tetragonal Mo₂NiRhTi₄ (space group P4/mmm, no. 123); PET-OMat-S (machine-learned potential); E_mix (ref. Ti₂MoNi and Ti₂MoRh, both Fm3̄m) 3.572 meV/atom